DFT results

Sc₃Se₂S (001) surface (No. 71), 5.7 Å thick by LDA → electronic density of states near the Fermi level (within about 0.2 eV) 0.609 states/eV per atom
AlGaBi₂V₄O₁₆ (No. 1) by PBEsol → formation energy per atom -2.18 eV/atom
MnPd3Au2Ni6 (Pmm2) by PBEsol → ρ 12.00 g/cm^3, average nearest-neighbour interatomic distance 2.534 Å, a-axis length 2.694 Å, cell length b 4.270 Å, unit cell dimension c 13.48 Å, Pd–neighbour distance averaged over the 12 closest atoms 2.669 Å
wurtzite ZnSe, Zn-site Sn, substituted fraction x = 1/18 by WC (remark: doubtful: it includes the strain energy of another functional's geometry) → energy of substitution 1.56 eV
TaPt2S2Se4 (Cm), neutral S-on-Se antisite (site 3 of 4), 27-atom cell by optB88-vdW → electronic density of states near the Fermi level (within about 0.4 eV) 0.338 states/eV per atom
LaAg₃Al (100) surface (No. 107), 8.6 Å thick by r2SCAN → γ_surf 0.97 J m⁻²
La₄AuBr₅ (No. 12) by PBEsol → bulk elastic modulus 20 GPa
ζ-Ti₄N₃ by MACE-MPA-0 (machine-learned potential) → lowest optical-branch frequency at the BZ center (negative for an imaginary mode) 111.9 cm-1
MoWB (No. 127) by r2SCAN → V/N 12.2 Å³/atom
ThOsSi₃ (No. 107) by PBEsol → electronic density of states near the Fermi level (within about 0.4 eV) 0.383 states/eV per atom
Ag₃BiSe₄ (No. 12), Se-site S (next to 4 Ag and 2 Bi), substituted fraction x = 1/16 by mBEEF → electronic density of states near the Fermi level (within about 0.4 eV) 0.386 states/eV per atom
NiRhF₆ (No. 148) by r2SCAN → largest local spin magnetic moment μ_spin 1.806 μ_B
Cu₂NiSnO₄ (No. 10) by PBEsol+DMFT → largest persistent d-electron local moment in the paramagnet 1.885 μ_B, largest instantaneous d-shell magnetic moment 1.918 μ_B
AgCu2Al (Pmmn) by r2SCAN → formation energy per atom -0.08 eV/atom
Zr₁₀Mo₁₀B₂C₁₃ (No. 1), middle impurity pair by vdW-DF2 → electronic density of states near the Fermi level (within about 0.4 eV) 0.467 states/eV per atom
Ba2HoTaO6 (I4/m), F substituting for O (6-fold site), 16.7% F by OFR2 (remark: doubtful) → net spin magnetic moment per cell 3.179 μ_B, largest local spin magnetic moment μ_spin 3.490 μ_B